1. amorphous HfO2 with 6.7 F per nm², surface Hf atom (bonded to 3 O and 3 F; 2.7 Å below the adsorbate-free surface's top heavy atom) beside intact adsorbed H2O2, coverage 0.84 per nm²: r2SCAN ΔSCF on r2SCAN+rVV10 geometries (remark: its lab check passed, but had no case like this; one small patch, and a learned potential made the glass; the surface is metastable, as it has a lower form; a bond of the surface opens; less sure for a transition metal in a compound) Hf 4f7/2 CLS relative to the substrate component 0.87 eV, Hf 4f7/2 initial-state shift vs. the substrate line 0.62 eV, final-state contribution to the Hf 4f7/2 core-level shift relative to the substrate peak 0.25 eV
2. initially bare anatase TiO2(001), after replacing 7.0 O per nm² by 2 F each, reaction O(surface) + F2(g) → 2 F(surface) + 1/2 O2(g), 1.28 nm² cell: RPBE//r2SCAN+rVV10 (remark: not checked against measurements; the starting surface has a lower form) mean reaction energy between zero coverage and this coverage -4.42 eV
3. additional B atom in a-Ru50Ta50, in one cell, at the highest saddle of the easiest endless path, with nearby atoms Ru 1.97, Ru 2.00, Ru 2.00, Ta 2.25, Ru 2.51 Å away, without zero-point energy: RPBE on rescaled r2SCAN geometries (remark: not checked against measurements; a learned potential made the glass) E_a,P per atom (α-rhombohedral B as reference) 0.84 eV, activation barrier for diffusion 2.14 eV
4. wurtzite GaN alloyed with Be and Zr at 16.7% and 16.7% of the cation sites, respectively, stress-free, one quasi-random Ga32Be8Zr8N48 cell, lowest unconstrained path found for polarization reversal in 48 formula units: LDA (remark: not checked against measurements) ΔE_sw (switching barrier) 75.5 meV per formula unit
5. cubic scandium(III) oxide, Zr_Sc–Zr_Sc, charge -2, on the Sc site with 6 O at 2.08 to 2.16 Å, atom: O with 2 Sc at 2.01 to 2.15 Å and 2 Zr at 2.04 to 2.14 Å, 2.0 Å from the defect: PBEsol ΔSCF on r2SCAN geometries (remark: such values missed their lab check) ΔE_B(O 1s) relative to the perfect crystal -0.03 eV
6. ZrSiO4 in I41/amd, F on O's site next to a vacancy of Zr, in its lowest form at each charge: DD-r2SCAN (remark: not checked against measurements) transition level ε(−/3−) measured from the VBM 2.47 eV, dε(-1/-3)/dP, referenced to the VBM 16 meV/GPa, shift per unit pressure of the (-1/-3) trap depth measured from the conduction band edge, E_C − E_T 11 meV/GPa
7. bare monoclinic ZrO2(001), ordered monolayer of the thiol C10H5F17S (R-SH → RS* + H*, R = 1H,1H,2H,2H-perfluorodecyl, H* on a surface anion): r2SCAN+rVV10 on rev-vdW-DF2 geometries (remark: this kind of calculation missed its lab check; at one density or more, includes a rearrangement of the surface) surface coverage that minimizes the energy per molecule (out of 1.86, 2.48 and 3.73) 1.86 molecules/nm²
8. the reaction TaHCp2* → TaCp2* + H* on N-terminated ε-TaN(10-11): r2SCAN+rVV10//rev-vdW-DF2 (remark: the same calculation in rev-vdW-DF2 missed its lab check; an adsorbate's ring lies on the surface, and has nearly left its metal) E_a from the adsorbed reactant 0.51 eV
9. low-density amorphous InGaZnO4 (5.53 g/cm³), O atom (bonded to 1 In, 1 Ga and 2 Zn; 3.98 Å from the defect) at interstitial H (charge +1; as a hydroxyl; nearest metals Ga at 2.3 Å, Zn at 2.4 Å, Zn at 2.5 Å, Zn at 2.5 Å and Ga at 2.9 Å): HSE06 on r2SCAN geometries (remark: such values missed their lab check; a learned potential made the glass) NQCC C_Q for ¹⁷O 2.38 MHz
10. β-phase Si3N4(0001) at coverages of 6.0 NH2 nm⁻² and 6.0 NH nm⁻², reaction Si-N-H* + AlCl3 → Si-N-AlCl2* + HCl (next cycle's ligand exchange; following N-H* + SiCl4 → N-SiCl3* + HCl and then N-SiCl3* + NH3 → N-SiCl2(NH2)* + HCl and then N-SiCl2(NH2)* + NH3 → N-SiCl(NH2)2* + HCl and then N-SiCl(NH2)2* + NH3 → N-Si(NH2)3* + HCl; the grafted Si is bonded to one NH of the surface), 1.50 nm² cell: transition-state theory on r2SCAN+rVV10 (remark: this method missed its lab check on barriers; the products lie above the transition state) log10 of the rate constant (s⁻¹) for reaction from the adsorbed state at 100 °C 2.1, log10 of the rate constant (s⁻¹) for reaction from the adsorbed state at 200 °C 4.2, log10 of the rate constant (s⁻¹) for reaction from the adsorbed state at 300 °C 5.6, log10 of the rate constant (s⁻¹) for reaction from the adsorbed state at 400 °C 6.6
11. hexagonal gallium(III) nitride, B_Ga–P_N, charge 0, Cs symmetry, local vibrational mode: the 5th highest of 7, in a phonon gap: r²SCAN (remark: its lab check passed, but had no case like this) ¹¹B→¹⁰B isotope shift of the harmonic frequency for the defect's B atom 2.4 cm^-1
12. zinc-blende ZnSe in F-43m, H_i–H_i, charge 0, D2d symmetry, local vibrational mode: the highest of 3, mainly a stretch of H-H: r²SCAN 1D anharmonic fundamental frequency along this mode 3975 cm^-1, first-overtone band position including anharmonicity 7672 cm^-1, ν_anh(0→1) with D replacing both H 2869 cm^-1, anharmonicity-corrected H/D isotopic wavenumber ratio 1.386, percentage change in wavenumber from harmonic to anharmonic -6.3 %